Computed values

Crystal, Space group, Theory, Density [g/cm³], Cohesive energy [eV/atom], States at Fermi level [per eV per atom]
La6VN, P-1, r²SCAN, 6.01, 4.41, 1.01